Simulation summary

Crystal & Symmetry & Case & Functional & Calculated energy gap [eV] \\
\hline
rhombohedral SSn$_3$ & R-3c & - & HSE12s+SOC & 0.0 \\
trigonal AlAsBiGa & P3m1 & - & HSE & 0.0 \\
cubic H$_6$KRuY & F-43m & - & r²SCAN & 2.6 \\
MgBeCd4Se2Te4 & C2 & -1% uniaxial strain along [010] & LDA & 0.7 \\